## trigonal yttrium oxyfluoride, Y-site Ir (Ir_Y)
DFT-HSE06 results
remark: spin-orbit coupling matters here, and is left out; less sure for a partly filled d or f shell; the host's gap may be too narrow
trap level E_t − E_v (0/2+): 2.44 eV
trap depth E_c − E_t (0/2+): 4.20 eV
trap level E_t − E_v (−/0): 3.12 eV
trap depth E_c − E_t (−/0): 3.52 eV
trap level E_t − E_v (2−/−): 3.85 eV
trap depth E_c − E_t (2−/−): 2.79 eV

## Ir(CH₃C(O)CHC(CH₂)O)(acac)(ads) → Ir(acac)(ads) + CH₃C(O)CHC(CH₂)O(ads) on Ir(100), acac: acetylacetonate
harmonic transition-state theory on optB88-vdW//rev-vdW-DF2 results
remark: the same calculation in rev-vdW-DF2 missed its lab check on barriers; the barrier may be far too high, as the path may not begin at the reactant's lowest pose
log10(k_f/s⁻¹) at 200 °C: 2.8
log10(k_f/s⁻¹) at 300 °C: 4.9
log10(k_f/s⁻¹) at 400 °C: 6.3
log10 k_b (s⁻¹ per site, unit coverages) at 300 °C: 4.0

## β-Si₃N₄(0001) (NH₂: 6.0 nm⁻², NH: 6.0 nm⁻²), band of the wag of NH2 bonded to Si (one mode per cell) at the reacting site before the step N-H* + N-Hf(NH2)3* → (N)2Hf(NH2)2* + NH3 (earlier: HfCl4 binds at N-H and loses Cl as HCl, then NH3 replaces the grafted group's Cl with NH2, releasing HCl (three times)), A_cell = 1.5 nm²
rev-vdW-DF2 results
remark: not checked against measurements; less sure, as it couples to atoms that were held
per-cell infrared absorption intensity for light polarized normal to the surface: 4.5 km/mol

## GaN(10-10), with one F on each top Ga and one H on each top N, surface F atom (bonded to Mo of the adsorbate; 2.6 Å above the adsorbate-free surface's top heavy atom) beside reacted MoO2Cl2 (turned into Cl2FMoO2 (with F from the slab, on F and Ga)), areal coverage of 1.01 per square nanometer
HSE06 ΔSCF on r2SCAN+rVV10 geometries results
remark: its lab check passed, but had no case like this; other products may be lower
F 1s binding energy (referenced to the vacuum level of the adsorbate-free surface, calibrated to one measured line): 690.38 eV